First-principles data

HISS run on interstitial oxygen in amorphous indium gallium zinc oxide (In:Ga:Zn = 1:2:1), at a site where it rests at charge 0 as a peroxide ion, with O bonded to Ga at 1.91 Å, Ga at 2.11 Å, and O bonded to Ga at 1.95 Å, Zn at 2.03 Å, Fermi level at the conduction band minimum, against ½O2 (remark: a learned potential made the glass; not checked against measurements, and a related check on crystals missed; one site in one model; includes a lasting rearrangement of the glass) finished: energy required to form the defect in charge state -2 = -1.95 eV
DFT (r2SCAN) run on a-Ga2O3 + 1 H2O (incorporated molecularly or as 2 OH), at a site beside a void where it rests at charge 0 as two hydroxyls, with O bonded to Ga at 1.93 Å, Ga at 2.07 Å, Ga at 2.23 Å, and O bonded to Ga at 1.98 Å, Ga at 2.05 Å, Fermi level at the conduction band minimum, against water vapour (remark: a learned potential made the glass; not checked against measurements, and a related check on crystals missed; without dispersion; one site in one model) finished: energy required to form the defect in charge state 0 = -1.09 eV